G0W0@ωB97X-D3(BJ)//ωB97X-D3(BJ) gives gaseous MoCl5(hmds) (name: (bis(trimethylsilyl)amido)pentachloromolybdenum) (remark: not checked against measurements) an electron binding energy of occupied level 25, numbered downward from the highest with degenerate levels taken together of 23.9 eV, an electron binding energy of occupied level 26, numbered downward from the highest with degenerate levels taken together of 24.2 eV, an electron binding energy of occupied level 27, numbered downward from the highest with degenerate levels taken together of 24.6 eV and an electron binding energy of occupied level 28, numbered downward from the highest with degenerate levels taken together of 25.7 eV.
r2SCAN+rVV10 gives a shorted capacitor of polar (Pca21) ZrO2 (001) between Mo(110) electrodes (8 cation planes thick, bcc Mo strained to fit the film, abrupt single-domain model, polarization counted from cubic fluorite, with 1/2 O removed and 1/2 F added for each outermost cation at its top interface, polarized toward the top interface) (remark: not checked against measurements) a zero-field OOP polarization of the mid-film geometry (ref. cubic fluorite) of 56.2 μC/cm2, a D-field in the middle of the film of 56.6 μC/cm2, an out-of-plane strain at the film centre with respect to bulk constrained to the same in-plane lattice of -0.2 % and a bulk ⟨Δz⟩ (mean out-of-plane polar cation–anion offset) of 0.29 Å.
DFT (PBEsol) predicts that the Ni_2 cluster on α-cristobalite SiO$_{2}$(101) (2.4 OSiMe3/nm², 2.4 OH/nm²) (lowest-energy structure found, unreacted with the surface) (remark: the same calculation in r2SCAN+rVV10 missed its lab check; may include a change of the surface itself; an atom lies within the surface; rests on an intact structure that is metastable against reacting with the surface) has an average adatom–adatom binding energy per atom of the cluster, isolated-adatom reference (positive = attractive) of -0.15 eV and an E_(N−1) + E$_{1}$ − E$_{N}$ (adsorbed clusters and isolated adatom) of -0.30 eV.
HSE06 ΔSCF on r2SCAN+rVV10 geometries gives a Hf atom (in C7H12HfNO; bonded to O, N and 5 C, and to 3 O of the surface) of the adsorbed product of the step O-Hf(C5H5)(NMe2)2* + H2O → O-Hf(C5H5)(NMe2)(OH)* + HNMe2 (earlier: HfCp(NMe2)3 binds at O-H and loses NMe2 as HNMe2) on surface-hydroxylated m-ZrO$_{2}$(001) (7.5 OH_br/nm²) (0.93 nm⁻² coverage) (remark: not checked against measurements; the product may have lower forms; less sure for a transition metal in a compound) a Hf 4f7/2 CLS (reference: Hf coordinated to 3 N and 5 C in a free CpHf(NMe2)3 molecule) of 1.05 eV.
r2SCAN+rVV10 with HSE06 band edges predicts that a substitutional Ti impurity at the Sb site (Ti$_\text{Sb}$) in BiSbTe$_{3}$ (space group P2/m, #10) (ordered alloy, at the chemical-potential limit that minimizes the defect formation energy, μ_Ti = -2.07 eV and μ_Sb = 0 eV referenced to the elements) (remark: an unsure finite-size correction; not checked against measurements) has a defect formation energy of the +1 charge state for E$_{F}$ at the valence band edge of 0.33 eV, a defect formation energy of the 0 charge state for E$_{F}$ at the valence band edge of 0.69 eV, a defect formation energy of the -1 charge state for E$_{F}$ at the valence band edge of 1.36 eV and a formation energy (E$_{F}$ = E$_{g}$/2) of 0.63 eV.
LAK on r2SCAN geometries gives an O atom (neighbours Ga at 1.90 Å (which has 4 O), Ga at 1.99 Å (5 O), In at 2.14 Å (6 O), In at 2.60 Å (5 O); 2.51 Å from the defect) at an O vacancy (charge 0; the missing O was bonded to 1 In and 2 Ga; nearest metals Ga at 1.3 Å, In at 1.9 Å, Ga at 2.0 Å, Zn at 3.3 Å and Ga at 3.4 Å) in amorphous In-Ga-Zn oxide (In:Ga:Zn = 1:4:1) (remark: such values missed their lab check; a learned potential made the glass) a C_Q(¹⁷O) of 3.21 MHz and a quadrupolar asymmetry of 0.58.
HSE06 hybrid DFT gives Sr on Hf's site next to interstitial Cu in monoclinic HfO2 (space group P21/c) (charge +2, spin 1/2, about C1 symmetry, nucleus: Hf with 7 O at 2.01 to 2.45 Å, 2.04 Å from the atom with the most spin) (remark: the isotropic part lacks core polarization) a ¹⁷⁷Hf isotropic hyperfine parameter a$_{iso}$ of -23.8 MHz and a ¹⁷⁷Hf anisotropic hyperfine parameter b (A∥ = a + 2b) of -0.97 MHz.
HSE06 on HSE06+D3(BJ) geometries predicts that an O atom (bonded to 1 H at 0.97 Å and 2 Hf at 2.10 to 2.19 Å; bonded to the added H; 1.0 Å into the amorphous HfO2 from the interface) at Cl on S's site with added H (charge +2; 0.6 Å into the monolayer MoS2 from the interface) in a stack of amorphous HfO$_{2}$ on single-layer MoS$_{2}$ (remark: one small model of the interface) has a ground-state IAO charge of O of -0.78 e.
PBEsol on HSE06 geometries predicts that a Zr–F defect pair (Zr$_\text{La}$–F$_\text{O}$) in A-La$_{2}$O$_{3}$ (charge +1, spin 1/2, on the O site with 6 La at a mean 2.73 Å, about C1 symmetry, nucleus: La with 7 O at 2.34 to 2.78 Å, 6.39 Å from the atom with the most spin) (remark: hardly checked against measurements for such a metal; the isotropic part lacks core polarization) has a ¹³⁹La isotropic hyperfine coupling constant of 14.2 MHz and an anisotropic ¹³⁹La hyperfine coupling constant b (A∥ = a + 2b) of -0.29 MHz.
r2SCAN meta-GGA predicts that a Ga atom (bonded to 4 O; 2.06 Å from the defect) at an O vacancy (charge 0; the missing O was bonded to 1 In and 2 Ga; nearest metals In at 1.6 Å, Ga at 1.8 Å, Ga at 2.1 Å, In at 2.9 Å and In at 3.6 Å) in amorphous oxide with a metal composition of In:Ga:Zn = 2:3:1 (remark: not checked against measurements; a learned potential made the glass; with the core hole its sign may differ) has an initial-state Ga 1s core-level shift (CLS) from the mean Ga binding energy in the defect-free film of 0.08 eV and a Ga 1s binding energy shift in the initial-state approximation, relative to the same atom without the defect of 0.22 eV.
RPBE gives substitutional S on the Co site at the coincidence-site interface of Si-terminated CoSi$_{2}$(111) and elemental Ru(0001) (one solute atom per 0.86 nm², with Ru strained 2% and 2% to fit a 7:13 surface-cell match at 5.2° rotation) (remark: not checked against measurements; an idealized interface, with no sites tried inside the Ru) an impurity segregation energy at the most favourable site with respect to a substitutional lattice site in bulk CoSi$_{2}$ (negative = exothermic) of -0.37 eV.
DD-r2SCAN predicts that a C–As defect pair (C$_\text{i}$–As$_\text{C}$) in C (space group Fd$\bar{3}$m, #227) (most favourable atomic arrangement for each defect charge) (remark: the spin is unsure) has a minimum eigenvalue of the elastic dipole tensor P(q = +1), electron chemical potential at the VBM (positive for a defect that expands the host) of 43.4 eV, a median eigenvalue of P$_{ij}$ for q = +1 and E$_{F}$ = E$_{v}$ (positive = lattice expansion) of 48.8 eV and an elastic dipole tensor, max. principal value (q = +1, E$_{F}$ at VBM, > 0 for expansion) of 94.6 eV.
DFT (PBEsol) predicts that random substitution of aluminum by titanium in CuAl$_{2}$ (space group I4/mcm, #140) (4% of Al sites, equivalent to 2.9 per 100 total lattice sites) has an atomic RMSD from ideal lattice sites of 0.09 Å and a largest principal lattice strain in any cell vs. the perfect crystal at the same volume (±2 points) of 0.6 %.
r2SCAN meta-GGA gives Te-substituted Si$_{3}$Ge (P-4m2, 1.04% of Si atoms replaced, dopant density 3.8×10²⁰ cm⁻³) (ordered alloy, neutral dopant supercell, mm2 site bonded to 2 Si and 2 Ge, cell not relaxed after doping (undoped r2SCAN lattice), no spin-orbit) (remark: the same calculation in HSE06 missed its lab check; another form is close in energy, and other methods may prefer it) a m*$_{opt}$ ∥ c (undoped host, rigid bands, same n) of 0.426 m_0 and an optical effective mass perpendicular to the c axis (undoped host, rigid bands, same electron concentration) of 0.453 m_0.
r2SCAN-D4//ωB97X-D3(BJ) predicts that the gas-phase ion-pair formation e⁻ + Sb(NEtMe)2(OH) → Sb(NEtMe)(OH)⁻ + NEtMe⁺ (rearranged) + e⁻ (remark: not checked against measurements) has a thermodynamic threshold energy at 0 K of 6.53 eV.
ωB97X-D3(BJ) gives gaseous WF4I2 a permanent electric dipole moment (μ) of 0.00 D.